{"formula": "a free-standing (001) film of 10 cation layers cut from rutile (P42/mnm) TiO2", "case": "2×2 cell, with 2 × (3 O replaced by 2 N) on each face per 84 Å² cell", "xc": "r2SCAN on r2SCAN+rVV10 geometries", "remark": "not checked against measurements", "γ_surf (mean of both faces, relative to the crystal and free NH3 and H2O at 0 K) [J m-2]": 3.28, "substitution energy relative to the bare film per 3 O replaced with 2 N, with NH3 as reactant and H2O as product (negative if favourable) [eV]": 4.849, "magnitude of the vacuum potential step across the slab [eV]": 0.42}
{"formula": "wolfram (W)", "sg": "Im-3m", "case": "(523) surface plane, unreconstructed (211) vicinal", "expt.": "W (Im-3m): mean surface energy 2.9 J/m² (crystal-vapor)", "xc": "LDA on rescaled PBEsol geometries", "remark": "not checked against measurements", "γ_surf [J m-2]": 3.93}